DFT results

- B at the Σ3(110) twist GB in bcc W, interstitial segregant, 4.69 atoms/nm² of boundary: PBEsol + Landauer transport (remark: the same calculation in r2SCAN missed its lab check on pure metals' clean boundaries; the functionals differ widely on the added resistance; may not be converged) change in specific resistance relative to the clean grain boundary 0.22 fΩ m², specific resistance 1.57 fΩ m², average probability of electron reflection 58.2 %, Landauer conductance per unit cross-sectional area 0.3707 ×10¹⁵ S/m²